Crystal & Symmetry & Method & Volume [Å3/atom] \\
\hline
WAlB MAB phase & - & optPBE-vdW & 12 \\
Mo$_2$W$_2$Se$_3$S$_5$ & Cm, monoclinic & r2SCAN+D3(BJ) & 19 \\